Simulation summary

compound, space group, case, functional, remark, result, experiment
chalcopyrite AgGaS2, I-42d, -, HSE06@PBE, -, theoretical smallest direct gap 2.203 eV, band gap 2.76 eV (chalcopyrite)
Se (selenium), "C2/m, monoclinic", -, PBE, -, average v_F 5.762 10⁵ m/s, -
Na₆S₅O, "P31m, trigonal", -1.5% biaxial strain in the (0001) plane, PBEsol, without LO-TO splitting, top zone-centre optical mode 680 1/cm, -
Ag₃Sn, "Pm-3m, cubic", -, WC, -, single-crystal elastic constant C44 36.66 GPa; Hill-averaged Poisson ratio 0.379; longitudinal wave velocity of the polycrystalline aggregate 3.722 km s⁻¹; isotropic aggregate V_S 1.644 km s⁻¹; θ_D^el 209.0 K, -